| formula | space group | functional | result |
|---|---|---|---|
| FeP<sub>4</sub>O<sub>11</sub> | P-1, #2 | r2SCAN+U | mean Bader basin volume V<sub>Bader</sub> of Fe 9.7 Å^3; mean Bader basin volume V<sub>Bader</sub> of P 2.9 Å^3; mean Bader basin volume V<sub>Bader</sub> of O 16.4 Å^3 |
| cubic HgF<sub>2</sub> | - | r2SCAN shifted to the HSE06 gap | lowest photon energy with direct absorption coefficient α<sub>dir</sub> ≥ 10 μm⁻¹ 4.53 eV; coefficient of direct absorption for 589 nm light 0.00 per μm; photovoltaic efficiency limit of a 0.5 μm film from direct optical transitions 2.1 % |